Computed values

compound	symmetry	functional	remark	result
NaZnSiO4H	P2_12_12_1	r2SCAN meta-GGA	signs depend on the cell's orientation	piezoelectric stress constant (e14) 0.06 C/m²; piezoelectric stress constant (e25) 0.23 C/m²; piezoelectric stress constant (e36) 0.05 C/m²
LaTeF	P-6m2	r2SCAN meta-GGA	signs depend on the cell's orientation	piezoelectric stress constant (e22) -0.28 C/m²
Y3FeAlS7	P63	r2SCAN and HSE06	signs depend on the cell's orientation	piezoelectric stress constant (e14) 0.01 C/m²; piezoelectric stress constant (e15) 0.10 C/m²; piezoelectric stress constant (e31) -0.08 C/m²; piezoelectric stress constant (e33) -0.97 C/m²
Sr2GeO4	Pna21	r2SCAN meta-GGA	signs depend on the cell's orientation	piezoelectric stress constant (e15) -0.20 C/m²; piezoelectric stress constant (e24) 0.10 C/m²; piezoelectric stress constant (e31) -0.01 C/m²; piezoelectric stress constant (e32) -0.02 C/m²; piezoelectric stress constant (e33) -0.09 C/m²